Calculated properties

gas-phase dissociative electron attachment e⁻ + InMe(OH) → In(OH) + CH3⁻ / CCSD(T)//ωB97X-D3(BJ) (remark: not checked against measurements) / thermochemical reaction threshold ΔE(0 K): 0.53 eV
β-Si3N4, H in an interstitial position next to C substituting for N, global-minimum configuration found for each charge state / hybrid DFT (HSE06) (remark: the pair may not be bound; not checked against measurements) / ΔE_form at ε_vol = -1.5% (hydrostatic), q = +2, EF at VBM: 98 meV / ΔE_form at ε_vol = +1.5% (hydrostatic), q = +2, EF at VBM: -103 meV / strain-induced shift in formation energy under +2% in-plane biaxial strain on (001), q = +2, EF = E_VBM: -698 meV / strain-induced shift in formation energy for the lowest-energy defect orientation, uniaxial stress along [100], -1% strain, q = +2, EF = E_VBM: 94 meV / strain-induced shift in formation energy for the lowest-energy defect orientation, uniaxial stress along [100], +1% strain, q = +2, EF = E_VBM: -94 meV
perovskite modification of SrSnO3, unstressed Pnma phase / DFT (PBEsol) (remark: not checked against measurements) / lowest non-acoustic phonon frequency at the gamma point (20-atom cell, LO-TO splitting omitted): 94 cm-1 / maximum optical phonon frequency at Γ (20-atom cell, LO–TO splitting neglected): 712 cm-1
amorphous MoO3 with an OH density of 4.1 nm⁻², as a model of native Mo oxide, reaction O-H* + MoF6 → O-MoF5* + HF, slab cell with a surface area of 1.46 nm² / ωB97M-V//r2SCAN+rVV10 (remark: not checked against measurements; one patch of a glass that a learned potential made) / overall reaction energy, separated reactants to separated products: -0.15 eV
c-Si, Fe in an interstitial position next to substitutional Ge, charge +1, spin 3/2, about Cs symmetry, nucleus: Si with 4 Si at 2.36 to 2.43 Å and 1 Fe at 2.68 Å, 2.68 Å from the atom with the most spin / DD-PBE0 on HSE06 geometries (remark: the isotropic part lacks core polarization) / ²⁹Si isotropic hyperfine coupling constant: -5.38 MHz / anisotropic HF interaction constant b for ²⁹Si (defined by A∥ = a + 2b): -1.62 MHz
gas-phase dissociative ionization e⁻ + SiMe2I → SiMe2 + I⁺ + 2 e⁻ / CCSD(T)//ωB97X-D3(BJ) (remark: not checked against measurements) / thermochemical reaction threshold ΔE(0 K): 12.50 eV
one In atom on free-standing monolayer 1H-MoTe2 with one Te vacancy in the upper face, where it lands from below / r2SCAN+rVV10 / net Bader charge of In: 0.56 e / site-projected moment of In (Hirshfeld scheme): 0.01 μB / M_tot: 1 μB / nearest-neighbor In–Te distance: 3.12 Å
surface reaction W(OH)F4* + H* ⟶ WF4* + H2O* on the W(110) slab / RPBE//rev-vdW-DF2 (remark: the saddle is only one stage's, and another may be higher; DFT didn't follow the whole path) / activation barrier with respect to the separately adsorbed reactants: 1.80 eV
bixbyite In2O3, Sn substituting for In, charge +1, on the In site with 6 O at 2.18 Å, atom: In with 6 O at 2.12 to 2.27 Å, 3.4 Å from the defect / HSE06 ΔSCF on r2SCAN geometries (remark: such values missed their lab check, which had only other elements) / In 3d binding energy shift with respect to the corresponding site in the pristine bulk: 0.44 eV / In 3d binding energy minus its site-averaged value in the defect-free lattice: 0.46 eV
aqueous [Cu(CH4N2S)(H2O)5]²⁺, octahedral, doublet, ligand bound by 1 S; ligand, in any protonation state: thiourea / ωB97M-V/SMD//B3LYP-D4 with no outer waters (remark: a structure keeps a stray imaginary mode) / WBI between Cu and the ligand's donor S: 0.41 / minimum copper–water Wiberg bond index: 0.06 / WBI_max(Cu–OH₂): 0.17
gaseous Y(OH)3, name: trihydroxoyttrium / CCSD(T)//ωB97X-D3(BJ) (remark: not checked against measurements) / IP_vert: 10.70 eV / first adiabatic ionization energy: 9.90 eV
gaseous SeBr(NH2), name: amidobromoselenium / binary-encounter-Bethe (BEB) theory on Hartree-Fock orbitals with an ωB97M-V threshold (remark: not checked against measurements) / total EI cross section (10 eV): 0.237 Å² / total EI cross section (12 eV): 0.839 Å² / total EI cross section (15 eV): 2.46 Å² / total EI cross section (20 eV): 4.94 Å² / total EI cross section (30 eV): 8.04 Å² / total EI cross section (50 eV): 10.3 Å²
gas-phase abstraction Pt(CH3)2(cod) + Cl → Pt(cyclo[CH2CH2CHCHCH2CHCHCH])(CH3)2 + HCl, cod: 1,5-cyclooctadiene / ωB97M-V//ωB97X-D3(BJ) (remark: this method missed its lab check on transition metals' reaction enthalpies) / molar reaction enthalpy ΔrH at T = 298 K: -57.4 kJ/mol / ΔG_rxn (100 °C, 1 bar): -71.5 kJ/mol / ΔG_rxn (200 °C, 1 bar): -75.4 kJ/mol / ΔG_rxn (300 °C, 1 bar): -79.3 kJ/mol / ΔG_rxn (400 °C, 1 bar): -83.3 kJ/mol
h-BN (No. 194), W substituting for B, optimal growth conditions for doping, W at 0 eV and B at -1.75 eV on a chemical-potential scale where the pure elements are 0 / r2SCAN+rVV10 with HSE06 band edges (remark: not converged with the cell's size; an unsure finite-size correction; not checked against measurements) / formation energy at the VBM for charge state +3: 2.28 eV / formation energy at the VBM for charge state +2: 2.08 eV
monoclinic (P21/c) HfO2 with Be on 9.38% of the cation sites and compensating vacancies on 4.69% of the O sites, stress-free, one quasi-random Hf29Be3O61 cell / r2SCAN+rVV10 (remark: not checked against measurements) / one third of the trace of the optical dielectric tensor: 4.34
clean (110) surface of molybdenum, reaction MoO2Cl2 → MoO2Cl2* (between the inhibitors) at a full inhibitor layer of ethanol (bound by EtOH → C2H5O* + ½ H2; 5.9 per nm²), slab cell with a surface area of 1.54 nm² / optB88-vdW//r2SCAN+rVV10 (remark: not checked against measurements; the inhibitors move aside, over an unknown barrier; the top may be a constrained point on the way into the layer) / transition-state energy relative to the separated reactants: -0.87 eV